DFT results

[HSE06] thallium gallium aluminum phosphide TlGaAlP₃ (P3m1, #156): calculated E_gap = 1.34 eV
[r²SCAN] Al4AsSb3 (Amm2): mean atomic volume = 27.8 Å3/atom
[mBEEF] Ba2GaVO6 (Fm-3m): calculated lowest direct bandgap = 1.873 eV
[PBEsol] rubidium sodium hydride RbNa₅H₆ (P6̄2m, #189): ε(0) = 26.9
[PBEsol] cadmium magnesium calcium selenide Cd₂MgCaSe₄ (P2/m, #10): calculated E_gap = 0.36 eV
[mTASK] ordered Ga₀.₂Al₀.₈N (R3m, #160): reciprocal of the direction-averaged inverse hole effective mass = 0.653 m₀
[r²SCAN] intermetallic MgPtCuTl (F4̄3m, #216): average DOS within approximately ±0.2 eV of the Fermi level = 0.292 states/eV per atom, Fermi-surface average of v_F = 11.42 10⁵ m/s
[r²SCAN] intermetallic Ni₂Al (I4/mmm, #139), lattice fixed to that of Pt₂Al: softest optical mode frequency at q = 0 (negative if unstable) = 90.32 1/cm, ρ_ph(300 K) in the ab plane = 15.68 uOhm cm, c-axis resistivity due to electron-phonon scattering at 300 K = 17.40 uOhm cm, electron-phonon interaction constant lambda = 0.333, electron mean free path (EMFP) at 300 K = 6.088 nm